Calculated properties

La2Cu3Au (Fmmm) / DFT (r2SCAN) / PDOS(EF) of lanthanum 5d orbitals per eV per atom of La: 0.94 / PDOS(EF) of lanthanum 4f orbitals per eV per atom of La: 0.12 / PDOS(EF) of copper 3d orbitals per eV per atom of Cu: 0.064 / PDOS(EF) of gold 5d orbitals per eV per atom of Au: 0.051
orthorhombic NbNiTi (Fmmm) / DFT (r2SCAN) / ρλ product along the least favorable axis: 18.1 ×10⁻¹⁶ Ω m²
Ca2Ru2GeSi (P4mm) / DFT (r2SCAN) / main component Vzz of the EFG tensor at Ru: 9.08 ×10²¹ V/m² / asymmetry parameter of the electric field gradient at Ru: 0.16 / absolute value of the nuclear quadrupole coupling constant of ruthenium: 101 MHz / highest Ru NQR frequency: 30.1 MHz / main component Vzz of the EFG tensor at Ge: 0.01 ×10²¹ V/m² / main component Vzz of the EFG tensor at Si: 1.57 ×10²¹ V/m²
triclinic C8H10O4 (P-1) / r²SCAN+rVV10 / energy above the ground-state hull: 158 meV atom⁻¹ / E_coh per atom: 4.84 eV/atom / theoretical density: 1.50 g/cc
monoclinic BaO14P4Ti2 (C2/c) / r²SCAN+U / K0: 61 GPa
tetragonal Am2O5S2Ti2 (I4/mmm) / DFT (r2SCAN) / ε″ (interband, 0.5 eV): 11 / ε″ (interband, 0.75 eV): 9.0 / ε″ (interband, 1 eV): 2.0 / ε″ (interband, 1.25 eV): 1.4 / ε″ (interband, 1.5 eV): 2.6 / ε″ (interband, 2 eV): 1.3
MgCoGa5 (P4/mmm) / DFT (r2SCAN) / reflectivity (450 nm): 66 % / reflectivity (550 nm): 62 % / reflectivity (633 nm): 65 % / reflectivity (650 nm): 66 %
monoclinic BeF6InRb (P21/m) / DFT (r2SCAN) / splitting of the top two valence bands: 0.00 eV
orthorhombic Cs2Ge2O6Zn (C2221) / DFT (r2SCAN) / electron effective mass me* along the c direction: 0.38 m_e / effective mass of electrons along the crystallographic b axis: 0.40 m_e / electron effective mass along a: 0.41 m_e
HfMoAl (Pnma) / DFT (r2SCAN) / enthalpy of formation: -0.31 eV/atom
monoclinic O8OsP2Pb (C2/m) / DFT (r2SCAN) / electron m* at 9° relative to the a–b plane normal: 3.8 m_e / effective electron mass at 9° to the a direction: 7.0 m_e / effective mass of electrons along the crystallographic b axis: 15 m_e
rhombohedral BeCl6K2Mn (R32) / r²SCAN+U+rVV10 / in-plane (ab) hole effective mass: 2.5 m_e
triclinic CdGa2Se3Te (P1) / r²SCAN+rVV10 / effective mass of holes in a direction inclined at 11° to [11−1]: 0.27 m_e / mh* (13° from b*): 1.4 m_e / effective mass of holes in a direction inclined at 23° to [101]: 3.0 m_e
La5Bi4As (I4/mmm) / r²SCAN+rVV10 / real part of the dielectric function at 633 nm: 9.3 / ε″(633 nm): 9.1
trigonal manganese antimonate (MnSb2O6) (P-31m) / r²SCAN+U / absolute value of the nuclear quadrupole coupling constant of antimony: 77.8 MHz / highest Sb NQR frequency: 23.3 MHz / main component Vzz of the EFG tensor at O: -10.7 ×10²¹ V/m² / asymmetry parameter of the electric field gradient at O: 0.45 / absolute value of the nuclear quadrupole coupling constant of oxygen: 6.59 MHz / highest O NQR frequency: 1.91 MHz
rhombohedral Ca3MoN8Ta3 (R-3m) / DFT (r2SCAN) / absolute value of the nuclear quadrupole coupling constant of tantalum: 801 MHz / highest Ta NQR frequency: 166 MHz / main component Vzz of the EFG tensor at Mo: -3.44 ×10²¹ V/m² / asymmetry parameter of the electric field gradient at Mo: 0.95 / absolute value of the nuclear quadrupole coupling constant of molybdenum: 1.83 MHz / highest Mo NQR frequency: 0.488 MHz